## gaseous TaCl2Br3, name: tribromodichlorotantalum
ωB97X-D3(BJ) results
smallest angle between Ta–Br and Ta–Cl bonds at the same Ta atom: 90 °
largest ∠Br–Ta–Cl: 180 °
Cl–Ta–Cl angle: 90 °